Computed values

At the GGA-PBEsol level, MgSc3Ru2 in #123 shows a formation energy of -0.44 eV per atom.
At the HSE06 level, Au2Ga in P63/mmc shows a formation energy of -0.10 eV per atom.
At the PET-OMat-S (machine-learned potential) level, Zr2WN3 in #164 shows a formation energy of -1.18 eV per atom.
According to LDA, Ge3Pb5 in #215 has a formation energy of 0.28 eV per atom.
According to RPA@r2SCAN, YPt2Cu in #139 has a formation energy of -0.84 eV per atom.
At the GGA-PBEsol level, TaMoSi3C5 in #160 shows a formation energy of 0.12 eV per atom.
At the BEEF-vdW level, CaAl3Zn in #107 shows a formation energy of -0.25 eV per atom.
According to PET-OMAD-S (machine-learned potential), La4SbAs3 in #221 has a formation energy of -1.27 eV per atom.
At the PET-MAD-S 1.6+D3(BJ) (machine-learned potential) level, Rb2GeCl2Br4 in #12 (remark: doubtful) shows a formation energy of -1.54 eV per atom.
According to SevenNet-0 (machine-learned potential), Cu2Al2SeS3 in #5 has a formation energy of -0.78 eV per atom.
According to PET-OMAD-S (machine-learned potential), YAu5 in #123 has a formation energy of -0.40 eV per atom.
According to MACE-MPA-0 (machine-learned potential), Cd4SnGeO8 in #12 has a formation energy of -1.45 eV per atom.
According to LDA, Mo2P3 in P-6m2 (remark: doubtful: it includes the strain energy of another functional's geometry) has a formation energy of -0.64 eV per atom.
At the HSE06 level, Sb3Te2 in #166 shows a formation energy of -0.02 eV per atom.
At the SCAN level, TiTa2Al2 in #127 shows a formation energy of -0.21 eV per atom.
According to HSE06, RuPdZn2 in #225 has a formation energy of -0.27 eV per atom.